{"formula": "amorphous Si3N4, surface groups: 4.3 NH2/nm² + 4.3 NH/nm²", "case": "reaction BuSH → SBu* + H* (by S-H scission, opening one of the surface's Si-N bonds; BuSH = butanethiol), lateral cell area 1.16 nm², under 10 Pa of gas", "xc": "transition-state theory on r2SCAN+rVV10", "remark": "this method missed its lab check on sticking probabilities; its edge-sharing tetrahedra may be unusually reactive; one patch of a glass that a learned potential made; the slab has a lower form; with estimated vibrations", "base-10 logarithm of the Arrhenius A factor for reaction from the adsorbed precursor state in s⁻¹ at 250 °C": 12.1, "log10(k/s⁻¹) from the adsorbed state at 250 °C": 4.0}